Computed values

Nd5NSe4 (P-1) by DFT-r2SCAN -> ρ 7.07 g/cm3, decomposition energy (negative if stable) 26 meV/atom, N(EF) 0.41 per eV per atom
Zr12Ta5C16O2 (P-3m1) by DFT-r2SCAN -> ρ 8.53 g/cm3, decomposition energy (negative if stable) 44 meV/atom, cohesive energy 7.87 eV per atom, N(EF) 0.20 per eV per atom
Zn7Ge(SH)8Cl8 (P1) by DFT-r2SCAN -> ρ 2.68 g/cm3, decomposition energy (negative if stable) 25 meV/atom, cohesive energy 2.85 eV per atom
Ta3ReSb12O32 (P1) by DFT-r2SCAN -> ρ 7.02 g/cm3, cohesive energy 4.98 eV per atom
TiNiSi (P-62m) by DFT-r2SCAN -> ρ 5.76 g/cm3, decomposition energy (negative if stable) 42 meV/atom, cohesive energy 5.49 eV per atom, N(EF) 0.49 per eV per atom
Ta7Ru16Al9 (P4/mmm) by DFT-r2SCAN -> ρ 11.30 g/cm3, decomposition energy (negative if stable) 2 meV/atom, cohesive energy 6.72 eV per atom, N(EF) 0.20 per eV per atom
Bi12MoSb11Te36 (P1) by r2SCAN+rVV10 -> ρ 7.00 g/cm3, decomposition energy (negative if stable) 16 meV/atom, cohesive energy 2.82 eV per atom, N(EF) 0.00 per eV per atom
Cd2SiS4 (Pnma) by DFT-r2SCAN -> ρ 4.09 g/cm3, decomposition energy (negative if stable) 26 meV/atom, cohesive energy 3.42 eV per atom
LiZr3Pt2N (Fd-3m) by DFT-r2SCAN -> ρ 10.38 g/cm3, decomposition energy (negative if stable) 37 meV/atom, cohesive energy 6.18 eV per atom, N(EF) 0.56 per eV per atom
bixbyite-type Sm2O3 by DFT-r2SCAN -> ρ 7.09 g/cm3, decomposition energy (negative if stable) -485 meV/atom; vs experimental value: density 7310 kg/m³ (cubic)
HfTa2AlB4 (P63/mmc) by DFT-r2SCAN -> ρ 11.05 g/cm3, decomposition energy (negative if stable) 62 meV/atom, cohesive energy 7.12 eV per atom, N(EF) 0.26 per eV per atom
LiSn3 (R-3m) by DFT-r2SCAN -> ρ 5.04 g/cm3, decomposition energy (negative if stable) 50 meV/atom, N(EF) 0.05 per eV per atom
Re3B (P6322) by DFT-r2SCAN -> ρ 18.38 g/cm3, cohesive energy 7.05 eV per atom, N(EF) 0.451 per eV per atom; vs experimental value: Re3B (orthorhombic, Cmcm): density 19.36 g/cm³ (theoretical density)
MgNbIrZn (F-43m) by DFT-r2SCAN -> ρ 9.97 g/cm3, cohesive energy 4.58 eV per atom
cryolite-type Na3ScF6 by DFT-r2SCAN -> ρ 2.96 g/cm3, decomposition energy (negative if stable) -19 meV/atom, cohesive energy 4.77 eV per atom; vs experimental value: density 2.87 g/cm³ (β, X-ray density, X-ray diffraction)
Cs15Ca16CrI16Br32 (Cm) by r2SCAN0 -> ρ 3.84 g/cm3